With PET-OMat-S (machine-learned potential), we obtain for tetragonal Ti2Ru3Al3 [#115] (+1.6% biaxial strain in (100), no Poisson relaxation) an elastic strain energy of 7.920 meV/atom and a mean in-plane normal stress in the tension-positive convention of 5.199 GPa.

Calculations on Mg4PbSiO8 [F-43m] (+3% biaxial strain in the (111) plane, other dimensions held) with PBEsol yield an elastic strain energy of 18.79 meV/atom and a mean in-plane normal stress in the tension-positive convention of 9.114 GPa.

With PET-OMat-S (machine-learned potential), we obtain for orthorhombic Au3Cu3Sn2 [#38] (+4.5% strain along [100], no Poisson relaxation) an elastic strain energy of 12.92 meV/atom and a uniaxial tensile stress (negative in compression) of 4.897 GPa.

With PET-MAD-S 1.6+D3(BJ) (machine-learned potential), we obtain for HfMoO5 [Pm] (-3% uniaxial strain along [100]) an elastic strain energy of 5.226 meV/atom and a uniaxial tensile stress (negative in compression) of -4.202 GPa.

With PET-OMat-S+D3(BJ) (machine-learned potential), we obtain for NaFeN [P63mc] (+0.5% biaxial strain in the (10-10) plane) an elastic strain energy of 0.375 meV/atom and a mean in-plane normal stress in the tension-positive convention of 0.781 GPa.

With PBEsol, we obtain for tetragonal PbBaZr2O6 [#123] (under uniaxial strain of -1% in the [100] direction) an elastic strain energy of 1.434 meV/atom and a uniaxial tensile stress (negative in compression) of -2.951 GPa.

Calculations on tetragonal TaNb2W4Al [#123] (ε_biax = +2.4% in the (110) plane) with PET-MAD-S 1.6 (machine-learned potential) yield an elastic strain energy of 16.89 meV/atom and a mean in-plane normal stress in the tension-positive convention of 6.618 GPa.

With HSE06, we obtain for monoclinic ordered Zr0.5Ti0.5O2 [#13] (+2% biaxial strain in (010), no Poisson relaxation) (remark: doubtful: it includes the strain energy of another functional's geometry) an elastic strain energy of 14.23 meV/atom.

Calculations on tetragonal niobium monophosphide [#109] (ε_biax = +1% in the (001) plane) with PBE yield an elastic strain energy of 3.252 meV/atom and a mean in-plane normal stress in the tension-positive convention of 3.543 GPa.

Calculations on MgZnSSe [P3m1] (-2% biaxial strain in the (0001) plane) with MACE-MPA-0 (machine-learned potential) yield an elastic strain energy of 6.313 meV/atom and a mean in-plane normal stress in the tension-positive convention of -2.202 GPa.

With PBE, we obtain for tetragonal ordered Hg0.8Mg0.2Se0.2Te0.8 [#82] (under uniaxial strain of +1.5% in the [110] direction) an elastic strain energy of 0.615 meV/atom and a uniaxial tensile stress (negative in compression) of 0.417 GPa.

Calculations on monoclinic CaMnTe2 [#12] (under uniaxial strain of -0.75% in the [010] direction) with SevenNet-l3i5 (machine-learned potential) yield an elastic strain energy of 0.259 meV/atom and a uniaxial tensile stress (negative in compression) of -0.383 GPa.